Simulation summary

RPBE//r2SCAN+rVV10 gives the reaction Mg* + 2 Cl* + dmpe(g) → Mg vacancy + MgCl2(dmpe)(g) (dmpe = 1,2-bis(dimethylphosphino)ethane) at a top Mg atom (originally bonded to 5 Cl) on MgCl<sub>2</sub> (10-14) surface (1.56 nm² cell) (remark: not checked against measurements) an energy of the overall reaction per atom removed of 0.61 eV.
ωB97M-V//r2SCAN+rVV10 gives the reaction Mg* + 2 F* + 2 Al(CH3)3(g) → Mg vacancy + Mg(CH3)2(g) + 2 AlF(CH3)2(g) at a top Mg atom (originally bonded to 3 O and 3 F) on fluorinated MgO(111), with 13.1 F per nm² (1.22 nm² cell) (remark: r2SCAN+rVV10 missed its lab check on which materials etch) an energy of the overall reaction per atom removed of 6.85 eV.
HSE06-D3(BJ)//r2SCAN+rVV10 predicts that the reaction Y* + 3 F* + 2 HCOOH(g) → Y vacancy + YF(HCOO)2(g) + 2 HF(g) at a top Y atom (originally bonded to 8 F) on YF3(010) (1.66 nm² cell) (remark: r2SCAN+rVV10 missed its lab check on which materials etch) has an energy of the overall reaction per atom removed of 5.36 eV.
RPBE//r2SCAN+rVV10 predicts that the etch reaction ZnF2(s) + 2 N2H4(g) → ZnF2(N2H4)2(g) of bulk crystalline ZnF<sub>2</sub> [P42/mnm] (remark: only r2SCAN+rVV10 has a lab check's verdict) has an energy of the overall reaction per atom removed of -0.03 eV.
rev-vdW-DF2//r2SCAN+rVV10 gives the reaction Zr* + 4 F* + 4 HI(g) → Zr vacancy + ZrI4(g) + 4 HF(g) at a top Zr atom (originally bonded to 6 F) on β-ZrF<sub>4</sub> (-111) surface (1.80 nm² cell) (remark: r2SCAN+rVV10 missed its lab check on which materials etch) an energy of the overall reaction per atom removed of 3.34 eV.
rev-vdW-DF2//r2SCAN+rVV10 predicts that the etch reaction FeCl2(s) + HI(g) → FeClI(g) + HCl(g) of bulk crystalline FeCl<sub>2</sub> [C2/m] (remark: only r2SCAN+rVV10 has a lab check's verdict) has an energy of the overall reaction per atom removed of 1.79 eV.
r2SCAN+rVV10 gives the etch reaction MnCl2(s) + SMe2(g) → MnCl2(SMe2)(g) of bulk crystalline MnCl<sub>2</sub> [R-3m] an energy of the overall reaction per atom removed of 1.33 eV.
r2SCAN+rVV10 predicts that the reaction In* + 3 F* + CH3COOH(g) → In vacancy + InF2(CH3COO)(g) + HF(g) at a top In atom (originally bonded to 3 O and 3 F) on fluorinated bixbyite In<sub>2</sub>O<sub>3</sub>(111), F areal density 3.4 × 10¹⁴ cm⁻² (1.78 nm² cell) (remark: this method missed its lab check on which materials etch) has an energy of the overall reaction per atom removed of 5.94 eV.